Ge(111) terminated with one F per outermost Ge atom, etch step Br2(g) → Br (on a further Ge) + Br (on a further Ge), with the surface's Ge-Ge and Ge-Ge parted, and Ge-F formed, and Ge-F parted (the first reaction of Br2 near the Ge-Ge back bond of (*Ge)GeF3; once the site has reacted with 2 F2), surface area of 1.25 nm² per cell by rev-vdW-DF2//r2SCAN+rVV10 (remark: not checked against measurements; an adsorbed atom starts beneath the surface) => E_ads of the reactant prior to reaction (more negative = stronger binding) -0.24 eV, energy of the product relative to the separated reactants -0.81 eV
SiO2(101) (α-cristobalite, 4.9 single silanols/nm²), reaction O-Mg(C5H5)* + N2H4 → O-Mg(NHNH2)* + CpH (co-reactant's ligand exchange; following O-H* + MgCp2 → O-Mg(C5H5)* + CpH; the grafted Mg is bonded to one O and one OH of the surface), in-plane supercell area of 1.63 nm² by RPBE//r2SCAN+rVV10 (remark: not checked against measurements) => E(pre-reaction complex) − E(surface) − E(gas-phase reactant) -0.32 eV, net energy change from isolated reactants to isolated products at the most favorable site examined 0.99 eV
β-Si3N4(0001) terminated with 6.0 NH2 and 6.0 NH groups per nm², reaction N-H* + SiMe2Cl2 → N-SiMe2Cl* + HCl (first ligand exchange), in-plane supercell area of 1.50 nm² by rev-vdW-DF2//r2SCAN+rVV10 (remark: not checked against measurements) => E(pre-reaction complex) − E(surface) − E(gas-phase reactant) -0.42 eV
Si(100)-(2×1), with one OH and one H on each dimer, and every OH on the same side of the row, etch step (*Si)2(*SiH)Si(OH) + HBr(g) → (*Si)2(*SiH)SiBr + H2O(g) (HBr replacing OH), 1.18 nm² cell by rev-vdW-DF2//r2SCAN+rVV10 (remark: not checked against measurements; a proton is already shared or passed in the adsorbed state; the surface is metastable, as it has a lower form) => E_ads of the reactant prior to reaction (more negative = stronger binding) -0.50 eV